Within GGA-PBE, HgZnSnSe₂S₂ (No. 5) is found to have a calculated band gap of 0.9 eV.

Experiment gives unstrained LaF3 (P-3c1) a band gap of 10.0 eV (approximate value). lanthanum(III) fluoride (No. 62) (under uniaxial strain of -0.5% in the [100] direction) was studied in GGA-PBEsol, where its calculated band gap equals 6.2 eV.

Experiment gives BaSnO3 (perovskite, Pm-3m) a band gap of 3.1 eV. Within GGA-PBE, BaSnO3 (I4/m) is found to have a calculated band gap of 1.4 eV.

Within rSCAN, Na₅PF₂ (No. 123) (remark: doubtful: the gap is so narrow that the bands may be crossed or inverted) is found to have a calculated band gap of 0.0 eV.